[r2SCAN] CuCd6InO8 (space group P-42m, no. 111), Zn_Cd (site 3 of 3), 1 out of 12: length of lattice vector a = 5.121 Å, c = 9.277 Å, mean distance between the dopant and its 4 nearest neighbours = 1.981 Å, change in average atomic volume = -2.193 %
[HSE12] delafossite LaCuO2 (space group R-3m, no. 166), Cd_Cu, 25% Cd doping: net μ_spin per cell = 1 μ_B, maximum site-projected spin moment = 0.156 μ_B
[r2SCAN] Ag2CuSn (space group P4/mmm, no. 123), Pd_Cu, 1 out of 8: length of lattice vector a = 4.030 Å, c = 4.286 Å, mean distance between the dopant and its 12 nearest neighbours = 2.934 Å, change in average atomic volume = 0.330 %
[HSE06] beta-tellurium trioxide, Ti_Te, 1 out of 8 (remark: doubtful: it includes the strain energy of another functional's geometry): ΔE_sub = -2.06 eV
[LDA] Hf2Zr2NbS10 (space group P-3m1, no. 164): density of states within about 0.4 eV of the Fermi energy = 0.221 states/eV per atom
[OFR2] B8 aluminum arsenide, Hf_Al, 1 out of 18 (remark: doubtful): density of states within about 0.4 eV of the Fermi energy = 0.148 states/eV per atom
[HSE06] Fr2NbSeBr5 (space group I4mm, no. 107), neutral V_Fr, 36-atom cell, μ_i = μ_i(pure element) (remark: doubtful: it includes the strain energy of another functional's geometry): formation enthalpy = 5.06 eV
[r2SCAN+rVV10] Y3Co (space group Pnma), (001) surface, 9.3 Å film (remark: doubtful: it includes the strain energy of another functional's geometry): surface energy per unit area = 1.32 J m⁻²
[r2SCAN] Pd5Cu3 (space group Cmmm, no. 65), Li_Cu (next to 2 Cu and 10 Pd), 1 out of 12: length of lattice vector a = 7.388 Å, unit-cell parameter b = 7.745 Å, c = 3.840 Å, mean distance between the dopant and its 12 nearest neighbours = 2.698 Å, change in average atomic volume = 0.053 %
[optB88-vdW] ordered Si0.5Ge0.4Sn0.1 (space group C2, no. 5), neutral V_Sn, 40-atom cell, μ_i = μ_i(pure element) (remark: doubtful: it includes the strain energy of another functional's geometry): formation enthalpy = 2.65 eV
[HSE06] RbNaMgO2 (space group C2/c, no. 15): computed energy gap = 4.22 eV
[GW (G0W0@PBE)] Pb2CdO2Cl2 (space group C2/m, no. 12), sheet, 1L: computed energy gap = 5.05 eV
[r2SCAN] RhPtAl2 (space group Cmmm, no. 65), neutral V_Al, supercell size: 32 atoms: average nearest-neighbor outward relaxation at the defect site = -0.012 Å, max. displacement of host atoms = 0.103 Å
[mBEEF] YScAu2Ga2 (11-20) (space group P-3m1, no. 164), 8.8-Å-thick slab: density of states within about 0.2 eV of the Fermi energy = 0.500 states/eV per atom
[LDA] Pt6Ni5Al (space group C2/m, no. 12): density of states within about 0.4 eV of the Fermi energy = 1.423 states/eV per atom, spin polarization ratio near the Fermi energy = -29.67 %, maximum site-projected spin moment = 0.569 μ_B
[optB86b-vdW] TaCoCuAl (110) (space group F-43m, no. 216), 10.5-Å-thick slab: WF = 4.83 eV